formula & symmetry & case & theory & remark & result & expt. \\
\hline
CuLa6Se5 & C2/m & (010) slab, slab thickness = 6.4 Å & DFT-r2SCAN & - & mean distance to the nearest neighbour 2.956 Å; distance between the film's outermost nuclei 4.374 Å; shortest distance between two atoms 2.854 Å & - \\
K6O2Se & P-31m & (11-20) slab, slab thickness = 10.3 Å & HISS+SOC & - & electron affinity 0.88 eV & - \\
Al7Rh2Ru5 & P2/m & Zn_{Al} (site 3 of 4), substituted fraction x = 1/14 & DFT-r2SCAN & - & substitution energy 1.75 eV & - \\
Bi2La3Te & P-3m1 & Te_{i}⁰, supercell size: 24 atoms & MS0 & - & density of states within about 0.4 eV of the Fermi level 0.336 states/eV per atom & - \\
Ga4InAs4Sb & Imm2 & (010) slab, slab thickness = 8.3 Å & DFT-r2SCAN & - & surface energy 0.62 J/m2 & - \\
MoNbTa2Se8 & P-6m2 & Sb_{Nb}, substituted fraction x = 1/4 & r²SCAN+D3(BJ) & doubtful: the cells may differ in a second way, such as a distortion that only some of them made, so their differences needn't come from the stated change & substitution energy 3.98 eV & - \\
TlMgCsCl6 & P312 & - & HISS+SOC & - & calculated band gap 4.27 eV & - \\
Pt5Ti5Ge3Si2 & Imm2 & - & DFT-r2SCAN & - & lattice constant a 4.181 Å; lattice constant b 20.91 Å; lattice constant c 5.918 Å & - \\
Zr5CN4 & Immm & - & GAM & doubtful: it includes the strain energy of another functional's geometry & formation energy -0.92 eV/atom & - \\
Hf5ZrTi2N4 & P1 & neutral Hf-on-Ti antisite, 36-atom cell, from the pure elements & DFT-r2SCAN & - & formation energy 0.18 eV & - \\
Al8Si & I4/mmm & (101) surface, 3.6 Å film & DFT-PBEsol & - & work function 4.45 eV & - \\
ZnAl2GeN4 & I-42m & Ag substituting for Zn, 1 in 5 & OFR2 & doubtful: it includes the strain energy of another functional's geometry & substitution energy 3.56 eV & - \\
Au3MgBa2Ge4 & P-4m2 & Bi_{Ge} (site 1 of 3), substituted fraction x = 1/16 & r²SCAN+D3(BJ)-ATM+SOC & doubtful: it includes the strain energy of another functional's geometry & substitution energy 0.39 eV & - \\
Sc2CaO4 & Cmcm & - & DFT-HSE06 & - & lattice constant a 3.110 Å; lattice constant b 10.27 Å; lattice constant c 10.36 Å; density 3.893 g/cm³; mean distance to the nearest neighbour 2.110 Å; mean distance from Sc to its 6 nearest neighbours 2.131 Å & Sc2CaO4 (Pnma): density 3.89 g/cm³ \\
FeSc5 & P-1 & - & HISS & - & calculated band gap 0.00 eV & - \\
Bi4ZnMgSr2 & I-4m2 & (100) slab, slab thickness = 4.5 Å & DFT-HSE06 & doubtful: it includes the strain energy of another functional's geometry & surface energy 0.41 J/m2 & - \\